Within RPBE-D3//r²SCAN+rVV10, SiMe3Cl adsorbed on bare bixbyite Y2O3(111) (coverage 0.52 per nm², intact) (remark: not checked against measurements; at best metastable, as a reacted form is lower in r2SCAN+rVV10) is found to have an adsorption energy, defined as E(adsorbate/surface) − E(surface) − E(free adsorbate) of -0.92 eV.